rhombohedral Sb2Te3 (R-3m) (scheme: MBD-FI, parts: layers) was studied in HSE06+MBD-FI, where its exfoliation energy E_exf from HSE06 with the MBD-FI dispersion correction equals 15.3 meV/Å². GaTeBr (Pnnm) (scheme: MBD-FI, parts: layers) was studied in HSE06+MBD-FI (on r²SCAN+D3's structures), where its exfoliation energy E_exf from HSE06 with the MBD-FI dispersion correction equals 10.5 meV/Å².